Formula	System	Method	Remark	net Ir loading per cycle at T = 100 °C [atoms/nm²]	net Ir loading per cycle at T = 200 °C [atoms/nm²]
thermal ALD of Ir on Ir(211) from Ir(acac)3, then HCOOH	doses: 10 Pa for 2 s then 100 Pa for 10 s, with 5 s purges, acac: acetylacetonate	a mean-field microkinetic model on optB88-vdW//rev-vdW-DF2 (worse than guessing on published processes)	this model missed its lab check; every site acts as a step edge in the model; the model has no sink for the precursor's carbon, so any that stays limits growth; no growth of Ir, with solid C favoured; that may be false, as this functional puts deposition too far uphill	0.00	0.028